Simulation summary

DFT (LDA) gives Hf3ZrSe3STe4 in Cm (remark: doubtful: it includes the strain energy of another functional's geometry) an energy of mixing from Hf3ZrSe4Te4 and Hf3ZrS4Te4 in the Cm structure of 0.814 meV/atom.
DFT (LDA) predicts that Hf3ZrSe2S2Te4 in Cm (remark: doubtful: it includes the strain energy of another functional's geometry) has an energy of mixing from Hf3ZrSe4Te4 and Hf3ZrS4Te4 in the Cm structure of 1.060 meV/atom.